Within PBEsol+DMFT, Si at the P position in LiMnO5P (P-1) (1/4 substitution) is found to have a largest screened d-shell local moment in the paramagnetic phase of 2.844 Bohr magnetons and a largest instantaneous d-shell magnetic moment of 3.067 Bohr magnetons. Cd at the Mn position in FeGeMn2 (P4/mmm) (1/16 substitution) was studied in PBEsol+DMFT, where its largest screened d-shell local moment in the paramagnetic phase equals 2.456 Bohr magnetons and its largest instantaneous d-shell magnetic moment equals 2.929 Bohr magnetons. The (110) face of Fe4MoV5 (P4/mmm) (4.1 Å thin film) was studied in PBEsol+DMFT, where its largest screened d-shell local moment in the paramagnetic phase equals 0.666 Bohr magnetons, its largest instantaneous d-shell magnetic moment equals 2.051 Bohr magnetons and its quasiparticle mass enhancement equals 1.599. Within PBEsol+DMFT, HfO8Ti2W (Cmmm) is found to have a largest screened d-shell local moment in the paramagnetic phase of 0.100 Bohr magnetons and a largest instantaneous d-shell magnetic moment of 1.148 Bohr magnetons. Ga3RuSc (Pm-3m) was studied in PBEsol+DMFT, where its largest screened d-shell local moment in the paramagnetic phase equals 0.055 Bohr magnetons and its largest instantaneous d-shell magnetic moment equals 1.456 Bohr magnetons. Within PBEsol+DMFT, Cr2F8MnZn (C2/m) (remark: not the ground state) is found to have a largest screened d-shell local moment in the paramagnetic phase of 4.922 Bohr magnetons and a largest instantaneous d-shell magnetic moment of 4.930 Bohr magnetons. WC-type VN (P-6m2) was studied in PBEsol+DMFT, where its largest screened d-shell local moment in the paramagnetic phase equals 0.037 Bohr magnetons, its largest instantaneous d-shell magnetic moment equals 1.666 Bohr magnetons and its quasiparticle mass enhancement equals 1.229. Within PBEsol+DMFT, a neutral vacant Mn site in Cl6MgMn2 (C2/m) (cell size N_atoms = 36) (remark: not the ground state) is found to have a largest screened d-shell local moment in the paramagnetic phase of 4.865 Bohr magnetons and a largest instantaneous d-shell magnetic moment of 4.878 Bohr magnetons. Within PBEsol+DMFT, Fe at the Co position in AgCoNbRu (Pmmm) (1/8 substitution) is found to have a largest screened d-shell local moment in the paramagnetic phase of 2.054 Bohr magnetons and a largest instantaneous d-shell magnetic moment of 2.460 Bohr magnetons. Within PBEsol+DMFT, a neutral interstitial H atom in F3V (Pm-3m) (cell size N_atoms = 32) is found to have a largest screened d-shell local moment in the paramagnetic phase of 1.959 Bohr magnetons and a largest instantaneous d-shell magnetic moment of 2.078 Bohr magnetons. Ba4F4IrRh3Sb4 (I-42m) was studied in PBEsol+DMFT, where its largest screened d-shell local moment in the paramagnetic phase equals 0.105 Bohr magnetons, its largest instantaneous d-shell magnetic moment equals 1.091 Bohr magnetons and its quasiparticle mass enhancement equals 1.066. A two-dimensional crystal of 1T-PdSe2 (P-3m1) (1L) was studied in PBEsol+DMFT, where its largest screened d-shell local moment in the paramagnetic phase equals 0.000 Bohr magnetons and its largest instantaneous d-shell magnetic moment equals 0.986 Bohr magnetons. Within PBEsol+DMFT, Co6MnP4 (P-6m2) is found to have a largest screened d-shell local moment in the paramagnetic phase of 3.556 Bohr magnetons and a largest instantaneous d-shell magnetic moment of 3.705 Bohr magnetons. Fe4MoPt (F-43m) was studied in PBEsol+DMFT, where its largest screened d-shell local moment in the paramagnetic phase equals 1.396 Bohr magnetons and its largest instantaneous d-shell magnetic moment equals 2.196 Bohr magnetons. Ni4Pd3Pt (I4/mmm) was studied in PBEsol+DMFT, where its largest screened d-shell local moment in the paramagnetic phase equals 0.530 Bohr magnetons, its largest instantaneous d-shell magnetic moment equals 1.062 Bohr magnetons and its quasiparticle mass enhancement equals 2.223. MgZnPbMnO6 (R3) was studied in PBEsol+DMFT, where its largest screened d-shell local moment in the paramagnetic phase equals 2.954 Bohr magnetons and its largest instantaneous d-shell magnetic moment equals 3.162 Bohr magnetons. Ni substituting for Ag in AgCu2PS4 (Pmn21) (1 in 4) was studied in PBEsol+DMFT, where its largest screened d-shell local moment in the paramagnetic phase equals 0.917 Bohr magnetons and its largest instantaneous d-shell magnetic moment equals 1.045 Bohr magnetons. Within PBEsol+DMFT, Fe3Pt (I4/mmm) is found to have a largest screened d-shell local moment in the paramagnetic phase of 2.007 Bohr magnetons and a largest instantaneous d-shell magnetic moment of 2.509 Bohr magnetons. Within PBEsol+DMFT, a neutral Al vacancy in TiFe2Al (Fm-3m) (32-atom cell) is found to have a largest screened d-shell local moment in the paramagnetic phase of 0.911 Bohr magnetons and a largest instantaneous d-shell magnetic moment of 1.908 Bohr magnetons. Within PBEsol+DMFT, the (110) surface of MnAgAl2 (P4/mmm) (3.9 Å film) is found to have a largest screened d-shell local moment in the paramagnetic phase of 3.474 Bohr magnetons and a largest instantaneous d-shell magnetic moment of 3.624 Bohr magnetons. Within PBEsol+DMFT, a neutral vacant Ga site in ordered FeGa0.5Al0.5 (Fm-3m) (cell size N_atoms = 32) is found to have a largest screened d-shell local moment in the paramagnetic phase of 1.378 Bohr magnetons and a largest instantaneous d-shell magnetic moment of 2.091 Bohr magnetons. Within PBEsol+DMFT, a neutral vacant N site (next to 4 Hf, 1 Nb and 1 V) in Hf2N4NbV (Cm) (cell size N_atoms = 32) is found to have a largest screened d-shell local moment in the paramagnetic phase of 0.555 Bohr magnetons and a largest instantaneous d-shell magnetic moment of 1.846 Bohr magnetons. A neutral Ni-on-Sb antisite in CoInNi2Sb (P-6m2) (cell size N_atoms = 30) was studied in PBEsol+DMFT, where its largest screened d-shell local moment in the paramagnetic phase equals 0.486 Bohr magnetons and its largest instantaneous d-shell magnetic moment equals 1.443 Bohr magnetons. Within PBEsol+DMFT, the (001) face of P4V (C2/m) (14.6 Å thin film) is found to have a largest screened d-shell local moment in the paramagnetic phase of 0.521 Bohr magnetons, a largest instantaneous d-shell magnetic moment of 1.904 Bohr magnetons and a quasiparticle mass enhancement of 1.307. Y at the Mo position in 2H-MoSe2 (1/8 substitution) was studied in PBEsol+DMFT, where its largest screened d-shell local moment in the paramagnetic phase equals 0.453 Bohr magnetons and its largest instantaneous d-shell magnetic moment equals 1.802 Bohr magnetons. Within PBEsol+DMFT, AlCo8Ni6Ru (I4/mmm) is found to have a largest screened d-shell local moment in the paramagnetic phase of 0.769 Bohr magnetons, a largest instantaneous d-shell magnetic moment of 1.593 Bohr magnetons and a quasiparticle mass enhancement of 2.090. Al3N4Ti (I4/mmm) was studied in PBEsol+DMFT, where its largest screened d-shell local moment in the paramagnetic phase equals 0.366 Bohr magnetons, its largest instantaneous d-shell magnetic moment equals 1.449 Bohr magnetons and its quasiparticle mass enhancement equals 1.565. Within PBEsol+DMFT, a neutral Rh-on-Fe antisite in FeNi2Rh (P4/mmm) (cell size N_atoms = 32) is found to have a largest screened d-shell local moment in the paramagnetic phase of 2.602 Bohr magnetons and a largest instantaneous d-shell magnetic moment of 2.825 Bohr magnetons. Within PBEsol+DMFT, Au at the Pt position in Co2PtTi (P4/mmm) (dopant: Au, 12.5%) is found to have a largest screened d-shell local moment in the paramagnetic phase of 0.434 Bohr magnetons and a largest instantaneous d-shell magnetic moment of 1.598 Bohr magnetons. Within PBEsol+DMFT, a neutral vacant Mo site (site 1 of 4) in Mo4SSe2Te5 (P3m1) (cell size N_atoms = 36) is found to have a largest screened d-shell local moment in the paramagnetic phase of 0.244 Bohr magnetons and a largest instantaneous d-shell magnetic moment of 1.801 Bohr magnetons. CuMnTe2 (P-4m2) was studied in PBEsol+DMFT, where its largest screened d-shell local moment in the paramagnetic phase equals 4.108 Bohr magnetons and its largest instantaneous d-shell magnetic moment equals 4.191 Bohr magnetons. CrCu2GaO4 (C2/m) was studied in PBEsol+DMFT, where its largest screened d-shell local moment in the paramagnetic phase equals 2.915 Bohr magnetons and its largest instantaneous d-shell magnetic moment equals 3.058 Bohr magnetons.